At the PET-OMAD-S (machine-learned potential) level, tetragonal HgCd₄S₄Se [I4̄m2, no. 119] shows a formation energy of -0.53 eV/atom.
According to DFT (LDA), Ru2Ni3Si10 [I4/mmm] has a formation energy of -0.43 eV/atom.